Calculated properties

* monoclinic ZrO2, Al_Zr–N_O, charge +2, on the O site with 3 Zr at 2.05 to 2.16 Å, atom: Zr with 6 O at 2.03 to 2.25 Å and 1 N at 2.45 Å, 2.2 Å from the defect: r²SCAN ΔSCF (remark: such values missed their lab check, which had only other elements) Zr 3d XPS chemical shift relative to the defect-free host 0.28 eV, initial-state Zr 3d binding-energy shift with respect to the pristine crystal 0.38 eV, final-state relaxation contribution to the Zr 3d BE shift from the perfect-lattice value -0.10 eV